{"formula": "NaWCl6", "sg": "C2/c", "xc": "r2SCAN+U+rVV10", "b-axis hole effective mass [m_e]": 4.9, "hole effective mass along the c axis [m_e]": 6.6, "hole eff. mass (a direction) [m_e]": 12}
{"formula": "AgCsI8In2", "sg": "P-3", "xc": "r2SCAN+rVV10", "dNN(In–I) [angstrom]": 2.73, "dNN(Ag–I) [angstrom]": 3.01, "dNN(Cs–I) [angstrom]": 4.24}